Computed values

We ran HSE06 on a vacancy of Hf beside a vacancy of S in free-standing monolayer 1T-HfS2 (remark: one charge is never the lowest in HSE06 (negative U); such values missed their lab check) and found that its (+1/+2) defect level above the top of the valence band is 0.97 eV, its (+1/+2) defect level below the bottom of the conduction band is 1.21 eV, its absolute (+2/+1) transition level (vacuum level = 0) is -6.09 eV, its (0/+1) defect level above the top of the valence band is 0.17 eV, its donor ionization energy (0/+1) is 2.01 eV and its absolute (+1/0) transition level (vacuum level = 0) is -6.89 eV.
When a surface O atom (bonded to 3 Al, and to Hf of the adsorbate; 0.1 Å below the adsorbate-free surface's top heavy atom; one of 3 alike) beside the adsorbed product of the step Hf(NEtMe)4 → Hf(NEtMe)3* + NEtMe* on clean (0001) face of Al2O3 in the alpha phase (0.73 nm⁻² coverage) is calculated with r²SCAN on r²SCAN+rVV10 geometries (remark: the product may have lower forms), the net Bader charge of the oxygen atom in the ground state is -1.61 e, the O Bader charge (core-hole state, incl. hole charge) is -0.94 e and the range (max − min) of O 1s shifts over like atoms in the initial-state approximation is 0.35 eV.
When the aqueous conversion of [In(C5H10NO2S)(H2O)4]²⁺ (pentagonal bipyramidal, singlet, ligand bound by 1 amine N, 1 carboxyl O and 1 thioether S) to [In(C5H11NO2S)(OH)(H2O)4]²⁺ (octahedral, singlet, ligand bound by 1 carboxyl O, protonated at amine N) (balanced by liquid water; ligand, in any protonation state: L-methioninate) is calculated with r²SCAN-D4/SMD//B3LYP-D4 with no outer waters (remark: not checked against measurements), the Gibbs energy change under standard-state conditions at 25 °C is 1.4 kJ/mol.
When the reaction CCHCHCCCHO* → CCHCHCCCO* + H* on Mo(111) is calculated with rev-vdW-DF2 (remark: this method missed its lab check), the ETS − EIS, with the adsorbed reactant as initial state is 0.61 eV.
We ran transition-state theory on HSE06-D3(BJ)//r²SCAN+rVV10 on tricarbonyl(1,3-cyclohexadiene)ruthenium adsorbed on AlN(0001), with NH2 on three in four of the top Al atoms and NH3 on the rest (1.00 nm² cell) (remark: not checked against measurements; the polar slab has an unscreened field) and found that its kB T² d ln k_des/dT for molecular desorption at 250 °C is 0.52 eV, its log10(k_des/s⁻¹) for molecular desorption at 150 °C is 11.5 and its log10(k_des/s⁻¹) for molecular desorption at 250 °C is 12.7.
When a surface Ni atom (bonded to 5 Si, and to C and Al of the adsorbate; 0.2 Å above the adsorbate-free surface's top heavy atom) beside intact adsorbed AlMe3 on bare NiSi(010), in the setting Pnma, whose b is the shortest axis (coverage 0.89 per nm²) is calculated with PBEsol ΔSCF on r²SCAN+rVV10 geometries (remark: its lab check passed, but had no case like this; the thin slab distorts; the surface is metastable, as it has a lower form; its calibration, in a metal, may not carry over; at best metastable, as a reacted form is lower), the BE(Ni 2p3/2) relative to the Fermi edge with single-line experimental calibration is 852.98 eV.
We ran HSE06 on r²SCAN+rVV10 geometries on antipolar o-ZrO2 (Pbca) with 6.25% of cation sites occupied by In and 6.25% by Nb (fully relaxed Zr28In2Nb2O64 supercell, one special quasi-random structure) (remark: not checked against measurements) and found that its calculated VBM–CBM gap (counting any defect levels) is 4.7 eV.
When Ge (Fd-3m) with Tl on 3.12% of the Ge sites (1.4×10²¹ cm⁻³) (periodic array of neutral dopants, at the undoped r2SCAN lattice, no spin-orbit coupling, conduction band edge taken at L) is calculated with HSE06 on r²SCAN geometries (remark: not checked against measurements), the εv − εF for the undoped host with a jellium background at matched hole concentration is 0.492 eV.
We ran r²SCAN on r²SCAN+rVV10 geometries on the reaction Mg-O + H2O → Mg-OH + H-O of one molecule with one Mg-O bond in MgSiO3 (amorphous) (for one 1.99 Å bond chosen as representative, with 5 O around the Mg under attack and 1 Si plus 2 Mg around the leaving O, at 121° and 145° to the bond) (remark: barely checked against measurements; a learned potential made the glass; other bonds change too; probably about 0.2 eV too low, to judge by coupled cluster on molecules; the search is unsure in glasses with a metal; the attacked bond doesn't fully break; the product is barely a minimum) and found that its barrier height ΔE‡ relative to the infinitely separated molecule and glass is 0.67 eV.
When C on O's site in a stack of monoclinic HfO2(001) between TaN(001) electrodes (mixed Hf/Ta site (2 Hf, 1 Ta), 2.2 Å from the electrode's outermost plane at interface 1, 7.5×10¹³ cm⁻²) is calculated with PBEsol (remark: one site in one model; not checked against measurements), the formation energy E_form at the metal electrode's Fermi level (chemical potentials from graphite and the O2 molecule) is 5.25 eV.
When the gold adatom defect on an unsupported 2H-MoS2 monolayer with 4% in-plane biaxial tensile strain is calculated with HSE06 (remark: such sites, shapes and spins missed their lab check), the h_Au above the outer atomic plane (q = 0) is 2.34 Å and the atomic charge of Au by Bader partitioning, total charge 0 is -0.04 e.
We ran RPBE//r²SCAN+rVV10 on the reaction RuCp2 → C10H9Ru* + H* (dissociative adsorption) on O(2×2)/Ru(0001) (θ = 0.25 ML, hcp hollow) (1.01 nm² surface cell) (remark: r2SCAN+rVV10 missed its lab check on barriers) and found that its Ea (relative to the adsorbed state) is 0.61 eV, its ETS relative to separated reactants is 1.13 eV, its energy barrier of the reverse step is 0.11 eV and its energetic span of the reaction path (largest rise from any state to a later one) is 1.13 eV.